Crystal  Space group  Method  Formation energy from the elements [eV atom⁻¹]
orthorhombic CsCaI3  Pnma  r2SCAN+rVV10  -1.8
Rb2Te3  Cmc21  r2SCAN+rVV10  -0.9
Mo3SnS3  P63/m  r2SCAN+rVV10  -0.5
CoKO2  P4/nmm  HSE06  -1.5